1. BaLa2SnOS [P4/nmm]: DFT (PBEsol) mass density 5.76 g/cc, formation energy with respect to competing phases 39 meV/atom, electronic density of states at the Fermi level N(E_F) 0.16 per eV per atom
2. SrCaZr10Bi2N5 [P-4m2]: r2SCAN meta-GGA mass density 6.85 g/cc, formation energy with respect to competing phases 36 meV/atom, cohesion energy 5.98 eV per atom, electronic density of states at the Fermi level N(E_F) 0.46 per eV per atom
3. BaAl2Te4 [P4/nbm]: r²SCAN+rVV10 mass density 4.75 g/cc, formation energy with respect to competing phases -70 meV/atom, cohesion energy 3.88 eV per atom
4. Na4Ag2MnCl8 [C2/m]: r²SCAN+rVV10 mass density 3.19 g/cc, formation energy with respect to competing phases 10 meV/atom, cohesion energy 3.30 eV per atom
5. Sr3Y68U2Mo11O144 [P-1]: r2SCAN meta-GGA mass density 5.42 g/cc, formation energy with respect to competing phases 30 meV/atom, cohesion energy 6.91 eV per atom, electronic density of states at the Fermi level N(E_F) 0.00 per eV per atom
6. Na3Ru4O12 [R-3]: r2SCAN meta-GGA mass density 4.24 g/cc, formation energy with respect to competing phases 36 meV/atom, cohesion energy 4.56 eV per atom, electronic density of states at the Fermi level N(E_F) 0.29 per eV per atom
7. TlBa2Ta3O10 [P4/mmm]: r²SCAN+rVV10 mass density 8.14 g/cc, cohesion energy 6.84 eV per atom
8. Mn6Pd7Ge5 [Imm2]: r2SCAN meta-GGA mass density 8.68 g/cc, formation energy with respect to competing phases 49 meV/atom, cohesion energy 4.14 eV per atom, electronic density of states at the Fermi level N(E_F) 0.30 per eV per atom
9. YTi30C31 [R-3]: r2SCAN meta-GGA mass density 4.93 g/cc, formation energy with respect to competing phases 38 meV/atom, cohesion energy 7.07 eV per atom, electronic density of states at the Fermi level N(E_F) 0.13 per eV per atom
10. Ag2VO4 [R-3m], ISPIN = 1: r2SCAN meta-GGA mass density 6.11 g/cc, cohesion energy 4.43 eV per atom, electronic density of states at the Fermi level N(E_F) 0.689 per eV per atom
11. Li3PaSe4 [P2/c]: r2SCAN meta-GGA mass density 5.30 g/cc, formation energy with respect to competing phases -46 meV/atom, cohesion energy 4.17 eV per atom
12. CsIr2Ge2 [I4/mmm]: r2SCAN meta-GGA mass density 8.79 g/cc, formation energy with respect to competing phases 22 meV/atom, cohesion energy 4.85 eV per atom, electronic density of states at the Fermi level N(E_F) 0.54 per eV per atom